- water-solvated [Si(C6H5O3)(OH)3] complex, tetrahedral, singlet, ligand bound by 1 phenolic O; ligand, in any protonation state: maltolate: B3LYP-D4/C-PCM with no outer waters bond length from Si to the ligand's phenolic O 1.663 Å, Si–OH distance 1.634 angstrom
- aqueous [SiO(C6H4O2)(OH)2]²⁻, tetrahedral, singlet, ligand bound by 1 phenolic O; ligand, in any protonation state: catecholate: B3LYP-D4/C-PCM with no outer waters bond length from Si to the ligand's phenolic O 1.691 Å, bond distance between silicon and the oxo oxygen 1.569 angstrom, shortest Si–O(hydroxide) distance 1.651 angstrom, longest Si–OH bond 1.680 angstrom